With MACE-MPA-0 (machine-learned potential), we obtain for copper yttrium aluminum oxide (Cu3Y2AlO6) [C2/m, no. 12] (remark: doubtful: the cell and its end members may not have kept one structure) a ΔH_mix relative to CuAlO2 (R-3m) and CuYO2 (R-3m) of 70.31 meV per atom.